Calculated properties

Task: estimate the HSE06 hybrid DFT result for the (010) facet of PbCuF4 in C2/m (8.6 Å film).
Answer: valence band maximum below the vacuum level 8.98 eV

Task: estimate the r²SCAN+rVV10 result for a sheet of BSe in R-3m (1 layer).
Answer: valence band maximum below the vacuum level 5.93 eV

Task: estimate the HSE06+D3 result for a two-dimensional structure of MoSTe in Pmmn (2 layers).
Answer: valence band maximum below the vacuum level 5.40 eV

Task: estimate the DFT (PBEsol) result for the (010) surface of Pb3ZnSTe3 in Amm2 (11.8 Å film).
Answer: valence band maximum below the vacuum level 4.81 eV

Q: What does rVV10 give for a two-dimensional structure of SnSSe in C2/c (3 layers)?
A: The valence band maximum below the vacuum level is 6.30 eV.

Task: estimate the HISS result for the (110) facet of PbSn2S2Se in Cmc21 (5.7 Å film).
Answer: valence band maximum below the vacuum level 5.51 eV

Q: What does BLYP give for the (100) facet of NaMg2AlS4 in I-42m (9.0 Å film)?
A: The valence band maximum below the vacuum level is 5.69 eV.

Q: What does HSE06 hybrid DFT give for the (001) surface of Hf3N4 in C2/m (16.2 Å film)?
A: The valence band maximum below the vacuum level is 5.82 eV.

Task: estimate the v2-sregTM result for the (010) facet of Sr3SSe2 in Immm (12.3 Å film).
Answer: valence band maximum below the vacuum level 4.66 eV

Q: What does HISS give for the (010) facet of CuBiO2 in C2/m (7.2 Å film)?
A: The valence band maximum below the vacuum level is 5.78 eV.

Q: What does MS-B86bl give for the (001) facet of GeTe2 in C2/c (20.1 Å film)?
A: The valence band maximum below the vacuum level is 5.26 eV.

Q: What does WC give for a two-dimensional structure of WSTe in Pm (2 layers)?
A: The valence band maximum below the vacuum level is 4.88 eV.

Task: estimate the r²SCAN+D3(BJ) result for the (001) surface of InP in P42/mnm (6.2 Å film).
Answer: valence band maximum below the vacuum level 5.26 eV
Measurements on InP (F-43m) find an ionisation energy of 5.7 eV (photoemission threshold).

Task: estimate the r2SCAN meta-GGA result for the (010) facet of Sn2GeSi in P21/m (8.6 Å film, hydrogen-capped).
Answer: valence band maximum below the vacuum level 4.70 eV

Task: estimate the HISS result for the (001) surface of Bi2O2S in Pnnm (5.7 Å film).
Answer: valence band maximum below the vacuum level 5.73 eV

Q: What does PBEsol+D3(BJ) give for a two-dimensional structure of Ga2SeS in P-3m1 (3 layers) (remark: doubtful)?
A: The valence band maximum below the vacuum level is 5.42 eV.

Task: estimate the r2SCAN meta-GGA result for the (110) surface of Sc2CrF8 in C2/m (15.3 Å film).
Answer: valence band maximum below the vacuum level 5.59 eV

Q: What does r2SCAN meta-GGA give for the (11-20) facet of InAlPSb in R3m (8.4 Å film)?
A: The valence band maximum below the vacuum level is 5.12 eV.

Task: estimate the DFT-LDA result for a two-dimensional structure of AlB2N3 in P63/mcm (1 layer).
Answer: valence band maximum below the vacuum level 5.72 eV

Q: What does r2SCAN meta-GGA give for the (010) facet of VGaO3 in Cmcm (18.1 Å film) (remark: not the ground state; doubtful: the cells may be in different spin or electronic states, so their differences needn't come from the stated change)?
A: The valence band maximum below the vacuum level is 3.97 eV.

Q: What does HSE06 hybrid DFT give for the (10-10) surface of CsVI3 in P63/mmc (6.9 Å film) (remark: not the ground state)?
A: The valence band maximum below the vacuum level is 5.06 eV.

Task: estimate the r²SCAN+D3(BJ)-ATM result for a sheet of Sn4PtS8Se2 in Cm (2 layers) (remark: doubtful: the reference from which the result counts may be unsound).
Answer: valence band maximum below the vacuum level 6.44 eV

Task: estimate the TASK result for a two-dimensional structure of SbSe2 in C2/m (2 layers) (remark: doubtful).
Answer: valence band maximum below the vacuum level 4.99 eV

Task: estimate the HSE06 hybrid DFT result for a (100)-oriented slab of AgZn2GaS4 (about 11 Å thick ({110} on the underlying tetragonal axes), with Se for the outermost S).
Answer: valence band maximum below the vacuum level 6.38 eV

Q: What does DFT-LDA give for the (11-20) surface of In2Al3P3Sb2 in R3m (8.3 Å film)?
A: The valence band maximum below the vacuum level is 5.18 eV.

Task: estimate the PBEsol+D3(BJ) result for a two-dimensional structure of InGa3Se3S.
Answer: valence band maximum below the vacuum level 5.89 eV

Q: What does r2SCAN meta-GGA give for the (10-10) facet of YSeF in P63/mmc (3.5 Å film)?
A: The valence band maximum below the vacuum level is 5.88 eV.

Q: What does r2SCAN meta-GGA give for the (11-20) surface of SrMg2F6 in P-31m (10.5 Å film)?
A: The valence band maximum below the vacuum level is 8.80 eV.

Task: estimate the HLE16 result for the (110) facet of Cs2Pt2NiSe4 in Fmmm (5.7 Å film).
Answer: valence band maximum below the vacuum level 4.37 eV

Q: What does r²SCAN+D3(BJ) give for the (11-20) facet of Lu2O2Se in P63/mmc (3.7 Å film)?
A: The valence band maximum below the vacuum level is 6.05 eV.

Q: What does r²SCAN+D3(BJ) give for a two-dimensional structure of AsSe2 in C2/m (2 layers) (remark: doubtful)?
A: The valence band maximum below the vacuum level is 5.00 eV.

Task: estimate the r²SCAN+D3(BJ) result for a two-dimensional structure of Ti2SnPtSe8 in C2/m (1 layer).
Answer: valence band maximum below the vacuum level 5.60 eV